Computed values

With HSE, we obtain for the (1 1 0) facet of spinel Cu₂GeO₄ (terminated by half a layer of Cu₂O₄ over Ge, Cu₂O₄, Ge, Cu₂O₄, Ge and Cu₂O₄, from the bulk band edges) an electron affinity χ of 4.80 eV.